Simulation summary

When BaY2O4 (Fd-3m) is calculated with r2SCAN, the mean on-site interatomic force constant (IFC) for Ba is 130 N/m, the mean on-site interatomic force constant (IFC) for Y is 221 N/m and the mean on-site interatomic force constant (IFC) for O is 138 N/m.